1. SnSe2, 2D form: SCAN (remark: doubtful: the differences between the cells may be largely numerical noise or rounding) lowest optical phonon at the zone centre (negative if imaginary) 113.5 cm⁻¹
2. tetragonal BaMnSb2 (I4/mmm), +3% biaxial strain in the (001) plane: HSE06 net magnetic moment 0.00 μB per atom
3. BaCaW2S6 (P4/mmm): GGA-PBEsol (remark: doubtful) density of states within about 0.2 eV of the Fermi level 0.324 states/eV per atom
4. monoclinic Zr2Ti2Si3Ge (Pm): GGA-PBEsol calculated band gap 0.00 eV
5. monoclinic SiC (Cm), +0.8% uniaxial strain along [010]: GFN1-xTB (tight binding) density of states within about 0.2 eV of the Fermi level 0.337 states/eV per atom, energy relative to the unstrained cell 0.331 meV/atom, uniaxial stress, positive in tension 0.974 GPa
6. hexagonal InBiS2 (P-6m2): GGA-PBEsol density of states within about 0.2 eV of the Fermi level 0.224 states/eV per atom, mean Fermi velocity 3.962 10⁵ m/s
7. BiSbTe3 (Cm): HSE06 calculated band gap 0.33 eV
8. orthorhombic Ba4AlFeNb2O12 (Amm2), +4.5% uniaxial strain along [010], other dimensions held: GGA-PBE calculated band gap 0.42 eV